Calculated properties

r2SCAN meta-GGA gives LaPt₂Zn₂ [I4/mmm, tetragonal] an atomic volume of 19 Å^3/atom. r2SCAN meta-GGA gives T1-phase NaNbO₃ a per-atom electron population of the occupied Nb(4d) states of 2.5, a mean energy of the filled niobium 4d states measured from the valence band edge of -3.75 eV, a per-atom electron population of the occupied O(2p) states of 4.9 and a mean energy of the filled oxygen 2p states measured from the valence band edge of -2.25 eV. r2SCAN meta-GGA gives Pd₆Ag₂BAs [R3̄, rhombohedral] an interband imaginary permittivity ε″ at 3 eV of 12 and an interband imaginary permittivity ε″ at 5 eV of 6.2. r²SCAN+rVV10 predicts that CoZr₆Br₁₅ [Im3̄m, cubic] has a slope of Eg versus pressure of -41.5 meV/GPa, a theoretical derivative of the band gap with respect to ln V of 1.38 eV, a theoretical V(∂Eg^dir/∂V) of 1.38 eV and a bulk modulus of 33.3 GPa. r²SCAN+U predicts that orthorhombic perovskite NaFeF₃ has a formation enthalpy of -2.7 eV per atom. r²SCAN+U shifted to the HSE06 gap gives AcNiF₆ [C2/m, monoclinic] an energy at which direct absorption first reaches 1 per micrometre of 3.02 eV, a theoretical onset energy in excess of the band gap Eg of 0.36 eV, an energy at which direct absorption first reaches 10 per micrometre of 4.88 eV, a direct contribution to the absorption coefficient at 589 nm of 0.00 per μm and a photovoltaic efficiency limit of a 0.5 μm film from direct optical transitions of 3.7 %. r2SCAN meta-GGA predicts that Sc₃Mn₂RhGe₃ [Amm2, orthorhombic] has an elastic stiffness C44 of 70.6 GPa, an elastic stiffness C55 of 81.4 GPa and an elastic stiffness C66 of 77.6 GPa. r2SCAN meta-GGA gives KNaCmNbO₅ [P4/nmm, tetragonal] a Bader partial charge averaged over K sites of 0.85 e, a Bader partial charge averaged over Na sites of 0.87 e, a ⟨q_Bader⟩(Cm) of 2.15 e, a Bader partial charge averaged over Nb sites of 2.70 e and a Bader partial charge averaged over O sites of -1.32 e. r2SCAN meta-GGA gives SrNi₂In [R3m, rhombohedral] a λ_dip (reflectance) of 510 nm and a R at the reflectance dip of 47 %. r2SCAN meta-GGA predicts that Ti₆CuAl₅ [Cmmm, orthorhombic] has a bare plasma frequency ωpl of 3.28 eV, an RMS Fermi velocity of 4.15 ×10⁵ m/s, a ρ·λ of 20.2 ×10⁻¹⁶ Ω m², a lowest Drude plasma frequency of 2.22 eV, a highest plasma frequency ωp in any direction of 3.85 eV and a ρ × λ (best axis) of 14.7 ×10⁻¹⁶ Ω m². r2SCAN meta-GGA gives FeNiB [Ima2, orthorhombic] a theoretical band gap of 0.0 eV. r2SCAN meta-GGA predicts that AgCoSe₂ [C2/m, monoclinic] has a λ_dip (reflectance) of 450 nm and a R at the reflectance dip of 36 %.